| Crystal | Space group | Case | Method | Remark | Result |
|---|---|---|---|---|---|
| clean C54-TiSi₂(001) | - | Si atom (bonded to 3 H and Cl, and to Ti of the surface) of intact adsorbed SiH3Cl, coverage 0.64 × 10¹⁴ cm⁻² | r2SCAN ΔSCF on r2SCAN+rVV10 geometries | its lab check passed, but had no case like this; the thin slab distorts; the surface is metastable, as it has a lower form; at best metastable, as a reacted form is lower | Si 2p3/2 binding energy (referenced to the Fermi level, calibrated to one measured line) 100.45 eV; ΔBE(Si 2p3/2) vs. the substrate peak 1.47 eV; initial-state contribution to the Si 2p3/2 core-level shift relative to the substrate peak 0.91 eV; final-state contribution to the Si 2p3/2 core-level shift relative to the substrate peak 0.56 eV |
| BCl3 adsorbed on α-quartz SiO2(10-10) with 7.6 vicinal silanols per nm² | - | coverage 0.76 per nm², intact | rev-vdW-DF2//r2SCAN+rVV10 | the same calculation in r2SCAN+rVV10 missed its lab check | adsorption energy (negative if bound) -0.55 eV |
| solid W(C2HF6P)(CO)5 (C2HF6P has SMILES FC(F)(F)PC(F)(F)F) | - | molecular crystal, space group P-1, 2 formula units per primitive cell | r2SCAN+rVV10//rev-vdW-DF2 | the same calculation in rev-vdW-DF2 missed its lab check on differences between like compounds; melting and decomposition are ignored; a very soft mode may overstate the entropy and pressure | vapour pressure at 25 °C expressed as log₁₀(p/Pa) 0.8 |
| wurtzite ZnO | P63mc | Ga on Zn's site next to a vacancy of O, net spin 0 μB at charge +3 and 1 μB at charge +2, in a metastable form at charge +2 | r2SCAN + one-dimensional multiphonon theory with HSE06 coupling | one charge is never the lowest (negative U); the pair isn't bound at some charges; from an extrapolated curve; near or past the s-wave limit, so it only shows fast capture; such values missed their lab check badly, and real capture can be far faster | direct multiphonon electron capture cross-section at 300 K, charge state +3 6.5e-12 cm² |
| gaseous GaMe3(thf) | - | name: trimethyl(tetrahydrofuran)gallium | ωB97M-V without VV10//ωB97X-D3(BJ) | - | μ 4.37 D |
| HfCp2Cl2 adsorbed on Si-terminated HfSi(210) (axes b < c < a) | - | - | r2SCAN+rVV10//rev-vdW-DF2 | the same calculation in rev-vdW-DF2 missed its lab check | adsorption energy E_ads (negative = bound) -2.09 eV; ΔE_form (ref. Hf(s), CH₄(g), HCl(g), H₂(g)) 5.72 eV |
| a-InGaZnO₄ surface at a coverage of 6.9 OH/nm² | - | band of the umbrella of CH3 bonded to C (mixed with the wag of CH2 bonded to C and N; 2 modes per cell) at the reacting site before the step O-SiH2(NEt2)* + H2O → O-SiH2(OH)* + HNEt2 (earlier: SiH2(NEt2)2 binds at O-H and loses NEt2 as HNEt2), cell covering 1.2 square nanometres | r2SCAN+rVV10 | not checked against measurements; one small patch, and a learned potential made the glass | IR band intensity per simulation cell (electric field along the surface normal) 0.7 km/mol |
| monoclinic HfO₂ | P2₁/c | interstitial iron atom, orientation-averaged, defect charge +2, spin moment 2 μB, concentration 1·10²⁰ cm⁻³, neglecting scattering by free electrons and holes | r2SCAN + T-matrix and Boltzmann transport | this method missed its lab check on dopants that give free carriers; the defect's scattering is probably a little low; leaves out scattering by the defect's spin or reorientation; the host's anharmonic force constants fit less well than usual | lattice thermal conductivity at 300 K with defect scattering from force-constant changes only (defect mass neglected) 11.2 W/(m K) |